Compound; Space group; Case; Theory; Remark; Result
monoclinic SnGeSe₂; P2₁/c; atomically thin sheet, 2 layers thick; HISS; -; ionization potential (IP) 5.1 eV
(110) tetragonal Ti₄WCo₃ surface; P4/mmm; thickness t = 8.5 Å; r2SCAN+rVV10; -; work function φ 4.4 eV
tetragonal SrZr₂Pt₂; I4/mmm; neutral strontium interstitial, calculated in a cell of 25 atoms; hybrid DFT (HSE06); doubtful: the average over energy may be far from the value at the Fermi level itself, and can even change the other way; density of states N(E) averaged over approximately E_F ± 0.4 eV 0.469 states/eV per atom
trigonal Ti₃FeAl₃Si₂; P31m; -; AM05; -; density of states N(E) averaged over approximately E_F ± 0.4 eV 0.753 states/eV per atom
(001) monoclinic BeTlCl₃ surface; C2/m; thickness t = 10.5 Å; r2SCAN+SOC; doubtful: it includes the strain energy of another functional's geometry; specific surface energy 0.1 J/m^2
monoclinic In₅GaN₆; P2; neutral nitrogen vacancy (next to 4 In), 24-atom cell, chemical potentials of the pure elements; DFT (r2SCAN); -; energy of formation 1.8 eV
rhombohedral Ba₂PdSe; R3̄m; -; DFT (PBEsol); without LO-TO splitting; maximum zone-center phonon frequency (no LO-TO splitting) 120 1/cm
rhombohedral scandium monochloride; R3̄m; atomically thin sheet, 2 layers thick; r2SCAN+D3(BJ); -; "mean nearest-neighbor separation 2.569 angstrom; geometric thickness (center to center of the outermost atoms) 14.49 angstrom; mean interlayer spacing ⟨d⟩ 8.770 angstrom"
CdIn4As4Se; R3m; (11-20) surface, 6.5 Å film; hybrid DFT (HSE06); -; computed minimum vertical band gap 1.383 eV
Fe3Si; Fm-3m; Cu substituting for Si, 1 in 8; DFT (PBEsol); -; "density of states N(E) averaged over approximately E_F ± 0.4 eV 0.987 states/eV per atom; spin polarization ratio near the Fermi energy 12.04 %; M_tot per cell 39.78 μB; largest on-site spin moment 2.470 μB"
Hf4SnS3Se7; P3m1; -; PBE0; -; "computed largest E_g near the Fermi energy 1.591 eV; computed HOMO-LUMO energy gap ΔE_HL 1.591 eV"
tetragonal Ca₄YSe₅; I4/mmm; -; PET-MAD-S 1.6 (machine-learned potential); -; bulk modulus K 53 GPa
(010) orthorhombic Ga₅Ge surface; Cmmm; thickness t = 6.0 Å; DFT (r2SCAN); -; specific surface energy 0.6 J/m^2
Au₃In₃Sn₂; -; (110)-cut slab, ~10 Å thick ({110} of the parent tetragonal lattice), outermost In replaced by Sb; OFR2; -; work function φ 4.4 eV
cubic MgZrCo₂; Fm3̄m; neutral magnesium vacancy, calculated in a cell of 32 atoms; DFT (PBEsol); -; "mean outward relaxation of the nearest neighbours around the defect -0.014 angstrom; max. displacement of host atoms 0.054 angstrom"
rhombohedral vanadium diselenide; R3m; -; HISS; -; largest on-site spin moment 1.261 μB
monoclinic Ca₃LaTi₄O₁₂; Pm; fluorine substitutional on oxygen (site 4 of 8), site fraction 1/24; DFT (r2SCAN); -; energy of substitution 0.4 eV
monoclinic FeCo₂Pt₅Ni₂; P2/m; -; EAM (force field); without LO-TO splitting; maximum zone-center phonon frequency (no LO-TO splitting) 244 1/cm
TaSiC2; Cm; -; rev-vdW-DF2; doubtful: it includes the strain energy of another functional's geometry; ΔH_f 0.0 eV per atom
trigonal Si₃GeSn₂; P3m1; -; hybrid DFT (HSE06); -; density of states N(E) averaged over approximately E_F ± 0.4 eV 0.131 states/eV per atom
(100) tetragonal NbMo surface; P4/nmm; thickness t = 9.0 Å; rVV10; -; work function φ 4.7 eV
monoclinic Sr₂Ir₃O₈; C2/m; nitrogen substitutional on oxygen (site 3 of 3), site fraction 1/16; DFT (r2SCAN); -; "lattice parameter a 11.40 angstrom; b 6.390 angstrom; c 5.359 angstrom; avg. dopant–NN distance (2 neighbors) 1.855 angstrom; ΔV_atom/V_atom 0.274 %"
Ba2As; Fm-3m; (110) surface, 8.2 Å film; r2SCAN+SOC; doubtful: it includes the strain energy of another functional's geometry; specific surface energy 0.5 J/m^2
Pt3PdNi4; P4mm; (110) surface, 5.7 Å film; DFT (PBEsol); -; net magnetic moment μ 0.5 μB/atom